r2SCAN run on Ga16Ir7Zr6 (space group Fm-3m) finished: permittivity at 633 nm (ε1) = 11, permittivity at 633 nm (ε2) = 21